Calculated properties

formula, space group, system, observed, method, result
Sr2FeScO5, Cmc21, at 300 K, -, r2SCAN+U, lattice thermal conductivity (a) 6.3 W/(m K); lattice thermal conductivity (b) 3.0 W/(m K); lattice thermal conductivity (c) 3.4 W/(m K)
MgPtSc2O6, R-3, at 600 kelvin, -, r²SCAN, lattice thermal conductivity (a) 5.7 W/(m K); lattice thermal conductivity (b) 5.7 W/(m K); lattice thermal conductivity (c) 6.4 W/(m K)
SiP2O7, P21/c, at 300 K, -, r²SCAN, lattice thermal conductivity 22 W/(m K); isotopically pure lattice thermal conductivity 22 W/(m K); lattice thermal conductivity in 100 nm grains 12 W/(m K); lattice thermal diffusivity 8.7 mm²/s; isochoric heat capacity 2.53 MJ/(m³ K); heat capacity weighted anharmonic linewidth percent of frequency 0.68
lanthanum yttrium oxide, Ibca, at 300 kelvin, -, r²SCAN, lattice thermal conductivity 5.8 W/(m K); isotopically pure lattice thermal conductivity 5.8 W/(m K); lattice thermal conductivity in 100 nm grains 3.3 W/(m K); lattice thermal diffusivity 2.8 mm²/s; isochoric heat capacity 2.10 MJ/(m³ K); heat capacity weighted anharmonic linewidth percent of frequency 2.1
monazite-type strontium selenate, -, at 300 kelvin, -, r²SCAN, lattice thermal conductivity (a) 1.7 W/(m K); lattice thermal conductivity (b) 1.5 W/(m K); lattice thermal conductivity (c) 1.6 W/(m K)
Hf7TiO16, P-1, at 300 K, -, r²SCAN, lattice thermal conductivity 5.6 W/(m K); isotopically pure lattice thermal conductivity 5.6 W/(m K); lattice thermal conductivity in 100 nm grains 4.1 W/(m K); lattice thermal diffusivity 2.0 mm²/s; isochoric heat capacity 2.75 MJ/(m³ K); heat capacity weighted anharmonic linewidth percent of frequency 1.8
BiScIn2O6, R3, at 300 kelvin, -, r²SCAN, lattice thermal conductivity (a) 4.4 W/(m K); lattice thermal conductivity (b) 4.4 W/(m K); lattice thermal conductivity (c) 4.1 W/(m K)
La3SbN2, Pmmn, at 600 kelvin, -, r²SCAN, lattice thermal conductivity 1.7 W/(m K); isotopically pure lattice thermal conductivity 1.7 W/(m K); lattice thermal conductivity in 100 nm grains 1.5 W/(m K); lattice thermal diffusivity 1.0 mm²/s; isochoric heat capacity 1.64 MJ/(m³ K); heat capacity weighted anharmonic linewidth percent of frequency 4.5
antipolar orthorhombic zirconia, -, at 300 kelvin, "ZrO2 (phase not stated): thermal conductivity 2.1 W/(m K) (ceramic, 298 K)", r²SCAN, lattice thermal conductivity 8.8 W/(m K); isotopically pure lattice thermal conductivity 8.9 W/(m K); lattice thermal conductivity in 100 nm grains 6.5 W/(m K); lattice thermal diffusivity 3.3 mm²/s; isochoric heat capacity 2.65 MJ/(m³ K); heat capacity weighted anharmonic linewidth percent of frequency 1.7
Ba5SrS6, C2/m, at 600 kelvin, -, r2SCAN+rVV10, lattice thermal conductivity (a) 2.4 W/(m K); lattice thermal conductivity (b) 2.3 W/(m K); lattice thermal conductivity (c) 2.4 W/(m K)
CrBON, Pmc21, at 300 kelvin, -, r²SCAN, lattice thermal conductivity (a) 40 W/(m K); lattice thermal conductivity (b) 17 W/(m K); lattice thermal conductivity (c) 16 W/(m K)
β-Na2CuP2O7, -, at 300 kelvin, -, r²SCAN, lattice thermal conductivity 1.7 W/(m K); isotopically pure lattice thermal conductivity 1.7 W/(m K); lattice thermal conductivity in 100 nm grains 1.5 W/(m K); lattice thermal diffusivity 0.77 mm²/s; isochoric heat capacity 2.23 MJ/(m³ K); heat capacity weighted anharmonic linewidth percent of frequency 4.0
Ga2TeSeS, Cc, at 600 kelvin, -, r2SCAN+rVV10, lattice thermal conductivity (a) 1.2 W/(m K); lattice thermal conductivity (b) 0.90 W/(m K); lattice thermal conductivity (c) 1.5 W/(m K)
indium sulfide, I41/amd, at 600 kelvin, -, r²SCAN, lattice thermal conductivity (a) 1.2 W/(m K); lattice thermal conductivity (b) 1.2 W/(m K); lattice thermal conductivity (c) 1.3 W/(m K)
monoclinic germanium arsenide, -, at 300 kelvin, -, r2SCAN+rVV10, lattice thermal conductivity (a) 5.1 W/(m K); lattice thermal conductivity (b) 29 W/(m K); lattice thermal conductivity (c) 6.9 W/(m K)
ZnBeSe2, Pmn21, at 300 kelvin, -, r²SCAN, lattice thermal conductivity (a) 21 W/(m K); lattice thermal conductivity (b) 16 W/(m K); lattice thermal conductivity (c) 16 W/(m K)